Calculated properties

| Formula | Symmetry | Case | Functional | Result |
|---|---|---|---|---|
| HfZr$_{2}$TiO$_{8}$ | P$\bar{4}$2m, no. 111 | pressure: 2.5 GPa | PBEsol | relative change in volume ΔV/V$_{0}$ -1.043 % |
| ZrTiS4 | P-4m2 | - | MACE-MPA-0 (machine-learned potential) | atomic volume 19.2 A^3/atom |